Simulation summary

Compound	System	Method	Shortest distance from the molecule's O to the surface's Ti [Å]	Height of the precursor's Mo above the undisturbed layer's top heavy atom [Å]	Net Bader charge of the adsorbed molecule [e]
clean TiN(100)	Mo(CO)6 adsorbed on a full inhibitor layer of bis(dimethylamino)dimethylsilane (bound by SiMe2(NMe2)2 → SiC4H12N* + C2H6N*; 1.1 per nm²), 1.78 nm² periodic slab model	r2SCAN+rVV10	2.24	1.4	-0.56